{"compound": "rhombohedral Zr2VAl3", "space_group": "R-3m, no. 166", "system": "neutral Al antisite on the Zr site, 24 atoms/cell", "method": "DFT (PBEsol)", "density of states within about 0.4 eV of the Fermi level [states/eV per atom]": 0.814}
{"compound": "skutterudite BaPt4Ge12", "method": "DFT (r2SCAN)", "density of states within about 0.4 eV of the Fermi level [states/eV per atom]": 0.474}
{"compound": "tetragonal Ti2CoZn", "space_group": "P4/mmm, no. 123", "method": "r2SCAN+rVV10", "density of states within about 0.2 eV of the Fermi level [states/eV per atom]": 0.860, "mean Fermi velocity [10⁵ m/s]": 2.691}
{"compound": "Ga4Al2PAs5", "space_group": "Pm", "method": "hybrid DFT (HSE06)", "calculated widest gap near the Fermi level [eV]": 2.034, "calculated gap between filled and empty levels [eV]": 2.034}
{"compound": "monoclinic SnGeTe2", "space_group": "Pm, no. 6", "system": "In substituting for Ge (site 2 of 2), site fraction 1/8", "method": "r2SCAN+rVV10+SOC", "remark": "doubtful: it includes the strain energy of another functional's geometry", "substitution energy [eV]": -0.7}
{"compound": "TiNi2Al", "space_group": "Fm-3m", "system": "(110) surface, 6.2 Å film", "method": "r2SCAN+rVV10", "work function [eV]": 4.3}
{"compound": "tetragonal Mg5AuZn2", "space_group": "I4/mcm, no. 140", "method": "r2SCAN+SOC", "remark": "doubtful: it includes the strain energy of another functional's geometry", "energy of formation [eV/atom]": -0.2}
{"compound": "tetragonal Nb4O5", "space_group": "P42/nmc, no. 137", "system": "Ru substituting for Nb, site fraction 1/16", "method": "r2SCAN+SOC", "density of states within about 0.4 eV of the Fermi level [states/eV per atom]": 0.252}
{"compound": "tetragonal Pt2Ni5(001) surface", "space_group": "I4/mmm, no. 139", "system": "12.0 Å thin film", "method": "DFT (r2SCAN)", "remark": "doubtful: it includes the strain energy of another functional's geometry", "surface energy [J/m2]": 1.7}
{"compound": "trigonal IrSF", "space_group": "P3m1, no. 156", "method": "EV93", "hole mass (harmonic mean over directions) [m_e]": 1.212}
{"compound": "monoclinic KAuCl4", "space_group": "P21/c, no. 14", "system": "neutral Au vacancy (site 2 of 2), 24 atoms/cell", "method": "HSE06@PBE", "calculated widest gap near the Fermi level [eV]": 1.697, "calculated gap between filled and empty levels [eV]": 1.048, "net spin moment of the cell [μB]": 0.999, "largest spin moment on one atom [μB]": 0.347}
{"compound": "chalcopyrite AgInTe2", "system": "Pb substituting for In, site fraction 1/8", "method": "r2SCAN+rVV10", "remark": "doubtful", "net spin moment of the cell [μB]": 0.500, "largest spin moment on one atom [μB]": 0.063}
{"compound": "rhombohedral CuInTe2", "space_group": "R3m, no. 160", "system": "neutral Te antisite on the In site, 28-atom simulation cell, with respect to the elemental phases", "method": "DFT (PBEsol)", "defect formation energy [eV]": 1.5}
{"compound": "BaNiF6", "system": "(11-20)-oriented film, approximately 11 Å thick", "method": "HSE12", "calculated smallest direct gap [eV]": 4.354}
{"compound": "cubic Sc3SiC", "space_group": "Pm-3m, no. 221", "system": "Al substituting for Si, site fraction 1/7", "method": "DFT-LDA", "remark": "doubtful: it includes the strain energy of another functional's geometry", "substitution energy [eV]": 0.5}
{"compound": "triclinic Sr2In4O7N", "space_group": "P1, no. 1", "system": "dopants far apart", "method": "vdW-DF-C09", "remark": "doubtful", "calculated widest gap near the Fermi level [eV]": 0.698}